We ran r2SCAN meta-GGA on Ge at a Σ3(110) twist GB in bcc Mo (one solute per 0.84 nm² of boundary area) (remark: not checked against measurements) and found that its free-surface segregation energy from a substitutional site in bulk Mo (negative if bound) (solute at its most stable site on either fracture surface) is -1.63 eV.